According to SevenNet-l3i5 (machine-learned potential), a N_{O} center in zircon-type HfSiO4 (site fraction 1/24) has an energy of substitution of 5.52 eV. At the PBEsol level, MoTiN (110) in Imma (5.9 Å thick film) shows a mean nearest-neighbour (NN) spacing of 1.963 angstrom, a slab thickness d between the centres of the outermost atoms of 4.509 angstrom and a minimum interatomic distance of 1.858 angstrom. According to SCAN, a Sn_{Si} center (next to 4 Pt, 3 Ti and 2 Zr) in Pt2TiZrSi2 in Pmn21 (site fraction 1/8) (remark: doubtful: it includes the strain energy of another functional's geometry) has an energy of substitution of 1.79 eV. At the r2SCAN level, GaAlLa12As2 in I4/mmm shows a density of states within about 0.4 eV of the Fermi energy of 1.125 states/eV per atom.